DFT results

formula & space group & case & theory & remark & result \\
\hline
rock-salt LaP & Fm-3m & +3.6% shear strain between [110] and [001] & PBE+D3 & doubtful & density of states within about 0.2 eV of the Fermi level 0.096 states/eV per atom \\
copper indium oxide & P3m1 & - & PBE & - & density of states within about 0.2 eV of the Fermi level 0.451 states/eV per atom; mean Fermi velocity 1.878 10⁵ m/s \\
La$_2$PdCoSi$_4$ & Amm2 & - & WC & - & density of states within about 0.2 eV of the Fermi level 0.361 states/eV per atom \\
InSb$_3$SeTe$_5$ & Cm & - & LDA & doubtful & density of states within about 0.2 eV of the Fermi level 0.252 states/eV per atom \\
molybdenum diarsenide & C2/m & +1.8% shear strain between [001] and [010] & revTPSS & - & density of states within about 0.2 eV of the Fermi level 0.348 states/eV per atom \\
Ta$_5$C$_2$N$_3$ & R$\bar{3}$m & at 8 GPa & WC & - & density of states within about 0.2 eV of the Fermi level 0.372 states/eV per atom \\
ordered Zr$_{0.5}$Hf$_{0.5}$Si & Pmc2$_1$ & - & PBE & - & density of states within about 0.2 eV of the Fermi level 0.242 states/eV per atom \\
Rh$_3$Pb$_2$S$_2$ & R$\bar{3}$m & -1% biaxial strain in the (0001) plane & PBEsol & - & density of states within about 0.2 eV of the Fermi level 0.501 states/eV per atom; energy relative to the unstrained cell 2.437 meV/atom; mean in-plane stress, positive in tension -2.190 GPa \\
Mn$_2$NiAuSb$_2$ & R3m & +1% biaxial strain in the (0001) plane & vdW-DF-cx & - & density of states within about 0.2 eV of the Fermi level 0.223 states/eV per atom; spin polarisation near the Fermi level 63.13 %; largest spin moment on one atom 4.157 μB \\
VCoNiSi$_6$ & I4mm & +2% biaxial strain in the (001) plane & PBE & - & density of states within about 0.2 eV of the Fermi level 0.357 states/eV per atom; energy relative to the unstrained cell 6.824 meV/atom; mean in-plane stress, positive in tension 3.667 GPa \\
LiBe$_2$SnGe & P4/nmm & - & PBEsol & doubtful & density of states within about 0.2 eV of the Fermi level 0.171 states/eV per atom \\
elemental silver & R$\bar{3}$m & at 4 GPa & optB88-vdW & - & density of states within about 0.2 eV of the Fermi level 0.278 states/eV per atom; mean Fermi velocity 13.29 10⁵ m/s \\